* Y8C2BiSb3 in Amm2: r2SCAN+SOC formation energy per atom -0.96 eV per atom
* WFe2Ni in P4/mmm: r2SCAN formation energy per atom 0.20 eV per atom
* SrCa3SiGe in Cm: MACE-MPA-0+D3(BJ) (machine-learned potential) formation energy per atom -0.59 eV per atom
* Sr2RuAlO6 in Fm-3m, no. 225: PBEsol (remark: not the ground state) formation energy per atom -2.45 eV per atom
* Ba4AgAu2Bi in R3m, no. 160, R3m chemical order, 25% hetero-pairs: PET-OMat-S (machine-learned potential) formation energy per atom -0.65 eV per atom
* CrRh6Au in P4/mmm, no. 123: SevenNet-l3i5 (machine-learned potential) formation energy per atom -0.03 eV per atom
* MgHg2S3 in Cc: HSE06 formation energy per atom -0.66 eV per atom
* Ta8Mo in I4/mmm, no. 139: SevenNet-l3i5 (machine-learned potential) formation energy per atom -0.03 eV per atom
* ordered Mg0.4Hg0.6S in I-4m2, no. 119: PBEsol formation energy per atom -0.66 eV per atom
* TiPt2Al in P4/mmm, no. 123: HSE06 formation energy per atom -1.10 eV per atom
* Ca2TaCo4Si3 in P-4m2, no. 115: SevenNet-0 (machine-learned potential) formation energy per atom -0.50 eV per atom
* Mn2FePtNi8 in Cm, no. 8: r2SCAN formation energy per atom -0.23 eV per atom
* TiMnPtZn in I-4m2, no. 119: MACE-MPA-0 (machine-learned potential) (remark: doubtful) formation energy per atom -0.47 eV per atom
* TiNi2Al5 in P2/m, no. 10: r2SCAN formation energy per atom -0.26 eV per atom
* RuNi2Al3 in P4/mmm, no. 123: HSE06 (remark: doubtful: it includes the strain energy of another functional's geometry) formation energy per atom -0.82 eV per atom
* SrZnF4 in Cmcm, no. 63: r2SCAN formation energy per atom -3.37 eV per atom